formula  system  theory  remark  reactive adsorption energy from the gas (negative if exothermic) [eV]
SiMe3(NHSiMe3) adsorbed on bare monoclinic HfO2(001)  coverage 0.95 per nm², reacted: split into SiC3H10N (on Hf) and SiC3H9 (on O), 1 Si-N bond opened  HSE06-D3//r2SCAN+rVV10  not checked against measurements; the surface is metastable, as it has a lower form; other products may be lower  -3.37
SiMe4 adsorbed on bare β-Si3N4(0001)  coverage 0.67 per nm², reacted: split into SiC4H9 (on Si) and 3 × H (on N), 3 C-H bonds opened  ωB97M-V//r2SCAN+rVV10  not checked against measurements; the surface is metastable, as it has a lower form; other products may be lower  -7.97
Si2H6 adsorbed on bare Cu(100)  coverage 0.99 per nm², reacted: split into 2 × SiH3 (on Cu), 1 Si-Si bond opened  RPBE  the same calculation in r2SCAN+rVV10 missed its lab check; other products may be lower  -0.69
trisilylamine adsorbed on Ge(100)-(2×1), with one OH and one H on each dimer, and every OH on the same side of the row  coverage 0.78 per nm², reacted: split into Si3NOH9 (with OH from the surface, unbound) and H (on Ge), 1 Si-H bond opened  r2SCAN+rVV10  not checked against measurements; other products may be lower  -1.61